Simulation summary

Calculations on substitutional vanadium on the Si site adjacent to a Si antisite on the C site in 4H-SiC (4H polytype, charge +3, on the C site with 4 Si at 1.88 to 1.90 Å, atom: V with 5 C at 2.08 to 2.69 Å and 6 Si at 2.20 to 2.59 Å, part of the defect) with r2SCAN ΔSCF (remark: such values missed their lab check, which had only other elements) yield an initial-state component of the V 2p binding-energy shift, referenced to vanadium (V, not a vacancy) on the Si site, q = +1 of -0.61 eV.